Computed values

| Formula | Functional | C–O bond length in the adsorbate [Å] | Ru–O bond length in the adsorbate [Å] |
|---|---|---|---|
| Ru(CO)2 adsorbed on Al/Ru-terminated RuAl(110) | rev-vdW-DF2 | 1.25 | 2.14 |